Computed values

compound; symmetry; case; method; remark; result
GaIn₃Sr₂O₈; R3̄m, #166; -; DFT-PBEsol; -; "mean electronic relative permittivity 4.204; long-wavelength refractive index (mean over directions) 2.050"
PdMnTe₂; R3m, #160; -; DFT (LDA); -; calculated band gap 0.00 eV
MoTiW₂Si₄; Pmm2, #25; -; vdW-DF-cx; -; density of states within about 0.4 eV of the Fermi level 0.518 states/eV per atom
Bi₄AuPd(0 1 0) surface; P2₁/c, #14; 3.4 Å film; DFT-PBEsol; -; density of states within about 0.2 eV of the Fermi level 0.559 states/eV per atom
Pt₂ScSi; Cmcm, #63; -; hybrid DFT (HSE06); -; energy of formation -1.33 eV/atom
AuPtFe₂(1 1 0) surface; P4/mmm, #123; 3.8 Å film; rMS-RPBEl; -; net moment 1.75 μB/atom
Hf6MnVN2; Amm2; -; SevenNet-0 (machine-learned potential); -; bulk modulus 136 GPa
ZrSiP2; P1; -; HISS; -; density of states within about 0.4 eV of the Fermi level 0.048 states/eV per atom
PdRuCrNb₅; Pmm2, #25; -; DFT-PBEsol; -; volume 16.0 Å³/atom
rutile tin dioxide; -; Ru_Sn, 1 in 8; optB86b-vdW; -; "net spin moment of the cell 2 μB; largest spin moment on one atom 1.419 μB"
CuTaTi(1 0 0) surface; P4/nmm, #129; 4.8 Å film; DFT-PBEsol; -; density of states within about 0.2 eV of the Fermi level 0.936 states/eV per atom
Ir₂RuSi₂(112̄0) surface; P3̄m1, #164; 11.9 Å film; hybrid DFT (HSE06); doubtful: it includes the strain energy of another functional's geometry; surface energy 2.37 J/m2
WNi3; P63/mmc; (0001) surface, 8.4 Å film; vdW-DF-cx; doubtful: it includes the strain energy of another functional's geometry; surface energy 2.92 J/m2
Ac₂MgO₄(1 0 0) surface; I4/mmm, #139; 7.9 Å film; DFT (r2SCAN); -; calculated smallest direct gap 2.944 eV
Al₂NiRu₂; I4mm, #107; -; DFT-PBEsol; -; energy of formation -0.40 eV/atom
PbNa₂I₄; Cmmm, #65; Sn_Pb, 1 in 4; hybrid DFT (HSE06); -; "calculated widest gap near the Fermi level 3.163 eV; calculated gap between filled and empty levels 3.163 eV"